Computed values

[HISS] wurtzite GaN (P63mc), As–N defect pair (As_N–N_i), total spin moment of 1 μB in the 0 charge state and 0 μB in the -1 charge state (remark: the pair isn't bound at some charges; such values missed their lab check): relaxation energy (charge 0, from the geometry of charge -1) = 0.65 eV, Huang Rhys factor (charge 0, from the geometry of charge -1) = 21, effective phonon energy (charge 0, along the 0/-1 configuration coordinate) = 27 meV, relaxation energy (charge -1, from the geometry of charge 0) = 0.56 eV, Huang Rhys factor (charge -1, from the geometry of charge 0) = 18, effective phonon energy (charge -1, along the 0/-1 configuration coordinate) = 26 meV
[HISS] monoclinic ZrO2, Cd substituting for Zr, total spin moment of 0 μB in the 0 charge state and 1 μB in the -1 charge state (remark: a lower electronic state was found; one charge is never the lowest (negative U); from an extrapolated curve; such values missed their lab check): relaxation energy (charge -1, from the geometry of charge 0) = 4.62 eV
[r2SCAN] 4H-SiC (P63mc), P on C's site next to P on Si's site, on the hexagonal site of C and the quasi-cubic site of Si, net spin 0 μB at charge +2 and 1 μB at charge +1 (remark: one charge is never the lowest (negative U); the pair isn't bound at some charges; such values missed their lab check): relaxation energy (charge +2, from the geometry of charge +1) = 0.70 eV, Huang Rhys factor (charge +2, from the geometry of charge +1) = 12, effective phonon energy (charge +2, along the +2/+1 configuration coordinate) = 53 meV, effective phonon energy (charge +1, along the +2/+1 configuration coordinate) = 41 meV, emission width at 0 K (hole capture at charge +1) = 0.51 eV
[DD-r²SCAN] diamond cubic Si (Fd-3m), Ge–Pt defect pair (Ge_Si–Pt_Si), total spin moment of 0 μB in the +2 charge state and 1 μB in the +1 charge state (remark: the pair isn't bound at some charges; such values missed their lab check): relaxation energy (charge +2, from the geometry of charge +1) = 0.12 eV, Huang Rhys factor (charge +2, from the geometry of charge +1) = 7.9, effective phonon energy (charge +2, along the +2/+1 configuration coordinate) = 15 meV, relaxation energy (charge +1, from the geometry of charge +2) = 0.10 eV, Huang Rhys factor (charge +1, from the geometry of charge +2) = 6.4, effective phonon energy (charge +1, along the +2/+1 configuration coordinate) = 15 meV